| formula | case | theory | remark | result |
|---|---|---|---|---|
| Ru(0001) (clean surface) | C atom (in C6H7; bonded to 3 C, and to Ru of the surface) of reacted Pt(MeCp)Me3 (split into C2H6Pt (on Ru), C6H7 (on Ru) and CH3 (on Ru)), coverage 0.99 per nm² | PBEsol ΔSCF on r²SCAN+rVV10 geometries | not checked against measurements; other products may be lower | core-level C 1s binding-energy shift (relative to C bonded to 3 C and Pt in gaseous Pt(MeCp)Me3, after adding the adsorbate-free surface's work function) -1.18 eV |
| Mo(110) (clean surface) | C atom (in CH3; bonded to 3 H, and to 3 Mo of the surface) of the adsorbed product of the step OMe* → O* + CH3* (earlier: OMe is adsorbed alone), coverage 0.89 per nm² | PBEsol ΔSCF on r²SCAN+rVV10 geometries | not checked against measurements; the product may have lower forms | core-level C 1s binding-energy shift (relative to C bonded to 3 H and O in gaseous MeOH, after adding the adsorbate-free surface's work function) -3.51 eV |
| amorphous SiO2 with 4.1 OH groups/nm² | C atom (in a molecule with no bond to the surface; bonded to H, O and C) of intact adsorbed benzaldehyde, coverage 0.69 per nm² | r²SCAN ΔSCF on r²SCAN+rVV10 geometries | not checked against measurements; one small patch, and a learned potential made the glass; the surface is metastable, as it has a lower form; at best metastable, as a reacted form is lower | core-level C 1s binding-energy shift (relative to C bonded to H, O and C in gaseous benzaldehyde) 0.19 eV; initial-state part of the C 1s shift (relative to C bonded to H, O and C in gaseous benzaldehyde) 1.24 eV; final-state (screening) part of the C 1s shift (relative to C bonded to H, O and C in gaseous benzaldehyde) -1.05 eV |
| α-Al2O3 (0001) (hydroxylated, bridging OH: 15.3 nm⁻²) | C atom (in C6H16HfN2; bonded to 3 H and C; one of 2 alike) of the adsorbed product of the step O-H* + O-Hf(NEtMe)3* → (O)2Hf(NEtMe)2* + HNEtMe (earlier: Hf(NEtMe)4 binds at O-H and loses NEtMe as HNEtMe), coverage 0.73 per nm² | r²SCAN ΔSCF on r²SCAN+rVV10 geometries | not checked against measurements; the product may have lower forms | core-level C 1s binding-energy shift (relative to C bonded to 3 H and C in gaseous Hf(NEtMe)4) -1.20 eV; initial-state part of the C 1s shift (relative to C bonded to 3 H and C in gaseous Hf(NEtMe)4) -0.46 eV; final-state (screening) part of the C 1s shift (relative to C bonded to 3 H and C in gaseous Hf(NEtMe)4) -0.74 eV |
| diamond cubic Si | (C(i)–Bi(Si)) defect complex, charge +1, atom: C with 3 Si at 1.74 to 1.81 Å, part of the defect | PBEsol ΔSCF on r²SCAN geometries | such values missed their lab check; one k-point can split like atoms by about 0.3 eV | core-level C 1s binding-energy shift (relative to C on Si's site at charge 0) -2.03 eV |
| N-incorporated SiO2 on the polar surfaces of 4H-SiC | C atom (bonded to 4 Si at 1.78 to 1.88 Å; 3.5 Å from the defect's centre; 1.6 Å into the 4H-SiC from the interface at the Si face (0001) of 4H-SiC) at interstitial H (charge +1; 1.6 Å into the amorphous SiO2 from the interface at the Si face (0001) of 4H-SiC) in a stack | PBEsol ΔSCF on HSE06 geometries | atoms' shifts narrowly missed their lab check; one small model of the interface | core-level C 1s binding-energy shift (relative to the mean line inside the 4H-SiC without the defect) 0.16 eV; initial-state part of the C 1s shift (relative to the mean line inside the 4H-SiC without the defect) 0.09 eV; final-state (screening) part of the C 1s shift (relative to the mean line inside the 4H-SiC without the defect) 0.07 eV |
| bare TiSi2 (001) substrate (C54 phase) | C atom (bonded to 2 H and C, and to Si and Ti of the surface; one of 2 alike) of intact adsorbed C2H4, coverage 0.64 per nm² | PBEsol ΔSCF on r²SCAN+rVV10 geometries | not checked against measurements; the thin slab distorts; the surface is metastable, as it has a lower form | core-level C 1s binding-energy shift (relative to C bonded to 2 H and C in gaseous C2H4, after adding the adsorbate-free surface's work function) -2.57 eV |
| beta-Si3N4 | (O(i)–C(N)) defect complex, charge -1, on the N site with 3 Si at 1.73 to 1.74 Å, atom: C with 1 O at 1.49 Å and 3 Si at 1.84 Å, part of the defect | r²SCAN ΔSCF | such values missed their lab check | core-level C 1s binding-energy shift (relative to C on Si's site at charge 0) -5.94 eV; initial-state part of the C 1s shift (relative to C on Si's site at charge 0) -5.90 eV; final-state (screening) part of the C 1s shift (relative to C on Si's site at charge 0) -0.04 eV |